| Crystal | Symmetry | Case | Method | Remark | Result |
|---|---|---|---|---|---|
| Ga2InBSb4 | R3m | - | r²SCAN+SOC | - | average volume per atom 27.6 Å3/atom |
| B6P5As | Cm | +2.25% shear strain between [001] and [010] | BEEF-vdW | - | m_e* 0.32 mₑ |
| Ga2AgCuS3Te | Cm | - | DFT (r2SCAN) | - | m_e* 0.14 mₑ |
| BiPOS2 | P4/nmm | - | rev-vdW-DF2 | - | lowest ω_opt(Γ) (< 0 if imaginary) -350.2 cm-1 |
| In2Li2YCa | P-3m1 | - | hybrid DFT (HSE06) | - | calculated band gap 0.00 eV |
| NaIF6 | R-3m | - | HSE06+BSE | - | E_b (lowest direct exciton) 2.329 eV; optical gap (lowest bright exciton) 2.692 eV; strong-absorption edge at α = 10 × 10⁴ cm⁻¹ 2.575 eV; R at 589 nm 7.847 %; n at 589 nm 1.778 |
| RuN3O3I | P63mc | - | LAK | doubtful: it includes the strain energy of another functional's geometry | formation energy -0.11 eV atom⁻¹ |
| W3MoN4 | Fdd2 | - | PET-OMAD-S (machine-learned potential) | - | bulk modulus K 350 GPa |
| Ni3NbGe2 | P63/mmc | - | DFT (r2SCAN) | - | R at 589 nm 52.40 %; n at 589 nm 3.612; absorption index k at 589 nm 3.014; n at 193 nm 1.995; absorption index k at 193 nm 2.626 |
| Al4Ta2Sc | I4/mmm | - | DFT (PBEsol) | without LO-TO splitting | highest optical phonon frequency at Γ 414 cm-1 |
| Ba5Se4Te | I4/m | - | DFT (PBEsol) | - | bulk modulus K 38 GPa |
| TaBaP2 | R-3m | - | hybrid DFT (HSE06) | - | θ_D from the mean sound velocity 326.5 K |
| Pt2CuPbO6 | Cmmm | same cell size and shape as PbPdPt2O6 | DFT-LDA | - | total magnetic moment per atom 0.00 μB per atom |
| Zn3Cd3Se5Te | P3m1 | +0.8% biaxial strain parallel to (0001) | PET-MAD-S 1.6 (machine-learned potential) | - | average volume per atom 27.0 Å3/atom |
| PdBaSe3 | P63/mmc | - | MACE-MPA-0 (machine-learned potential) | - | average volume per atom 26.0 Å3/atom |
| UNa2O3 | C2/m | - | DFT (PBEsol) | - | formation energy -2.34 eV atom⁻¹ |